Simulation summary

Li₅HCl₄ in I4/mmm, No. 139 | PET-MAD-S 1.6 (machine-learned potential) | isotropic shear modulus μ (Hill approximation) 22.60 GPa | E_VRH 54.98 GPa | single-crystal elastic constant C11 69.39 GPa | single-crystal elastic constant C12 13.33 GPa | single-crystal elastic constant C13 19.37 GPa | single-crystal elastic constant C33 49.89 GPa
HfAg₅ in P4/mmm, No. 123 | TPSS (remark: doubtful) | optical extinction coefficient at a wavelength of 589 nm 3.901